r2SCAN+rVV10 predicts that one Br atom on free-standing pristine monolayer 1H-WSe2 (where it lands) (remark: within the noise) has a harmonic wavenumber of the guest with the sheet held still (highest mode) of 98 cm-1, a harmonic wavenumber of the guest with the sheet held still (2nd highest mode) of 11 cm-1 and a harmonic wavenumber of the guest with the sheet held still (3rd highest mode, negative if imaginary) of -11 cm-1.